Simulation summary

[r2SCAN] KLiPdF5 in C2/c: average Bader volume of K = 19.2 Å3, average Bader volume of Li = 3.3 Å3, average Bader volume of Pd = 12.2 Å3, average Bader volume of F = 16.2 Å3
[r²SCAN+rVV10] Zn2TeSe in R3m: first-order pressure coefficient of the electronic gap = 36.7 meV/GPa, calculated volume deformation potential of the band gap aV = -2.15 eV, calculated direct band gap deformation potential ∂Eg,dir/∂ln V = -2.15 eV, incompressibility K = 58.5 GPa; vs experimental value: ZnSe0.5Te0.5 (alloy, F-43m): pressure slope of the gap = 76 meV/GPa
[r2SCAN] HfZr2Ni3PdAs4 in Pm: average Bader volume of Hf = 13.8 Å3, average Bader volume of Zr = 13.7 Å3, average Bader volume of Ni = 13.4 Å3, average Bader volume of Pd = 18.0 Å3, average Bader volume of As = 20.8 Å3
[r2SCAN] ScHfZn4 in F-43m: mean Bader charge on scandium atoms = 1.40 e, mean Bader charge on hafnium atoms = 1.03 e, mean Bader charge on zinc atoms = -0.61 e
[r2SCAN] SrLa2Ge6 in P6/mmm: ρ = 6.02 g/cm3
[r2SCAN] Pr2Ta2O7Cl2 in C2/m: magnitude of the Cl quadrupole coupling constant = 6.54 MHz, highest Cl NQR frequency = 3.58 MHz
[r²SCAN+rVV10] AgP15 in P-1: first-order pressure coefficient of the electronic gap = -184 meV/GPa, calculated volume deformation potential of the band gap aV = 4.11 eV, calculated direct band gap deformation potential ∂Eg,dir/∂ln V = 3.42 eV, incompressibility K = 22.3 GPa
[HSE06] Ni13Pt2 in P-1: calculated bandgap = 0.0 eV
[r2SCAN] SrCuAlSi2 in I-4m2: avg. Im ε_inter for λ from 800 to 2500 nm = 13
[r2SCAN] CoGaGe in P4/nmm: heat of formation = -0.1 eV per atom
[r²SCAN+rVV10] Rb4Th2(P2Se6)3 in P-1: n(Rb 4p) per atom summed over filled states = 6.0, centroid of the occupied Rb 4p PDOS (E_VBM = 0) = -10.28 eV, n(Th 6d) per atom summed over filled states = 2.3, n(Th 5f) per atom summed over filled states = 0.6, centroid of the occupied Th 5f PDOS (E_VBM = 0) = -1.39 eV, n(P 3p) per atom summed over filled states = 3.0
[r2SCAN] La4Mg3Ir2 in P2/m: R(450 nm) = 48 %, R(550 nm) = 56 %, R(633 nm) = 56 %, R(650 nm) = 56 %
[r2SCAN] Ti2NiRh2CuAl2 in P-4m2: n(Cu 3d) per atom summed over filled states = 9.7, copper 3d band centre (filled states only, Fermi level at zero) = -3.66 eV, n(Al 3p) per atom summed over filled states = 2.6, aluminum 3p band centre (filled states only, Fermi level at zero) = -3.56 eV
[r²SCAN+U+rVV10] In2TiCl5 in Cm: electron m* at 6° relative to the c axis = 4.1 mₑ, electron effective mass at 6° from the normal to the bc plane = 10 mₑ, effective electron mass in the b direction = 11 mₑ
[r2SCAN] TiRhCuZn in F-43m: unscreened intraband plasma energy = 4.38 eV, lowest plasmon frequency = 14.27 eV, solar absorptance at zero transmittance = 44 %, daylight transmittance of a 10 nm film = 23 %, avg. Im ε_inter for λ from 800 to 2500 nm = 29
[r²SCAN+rVV10] Eu4As2O in I4/mmm: m(As) = -0.13 μ_B, m(O) = -0.10 μ_B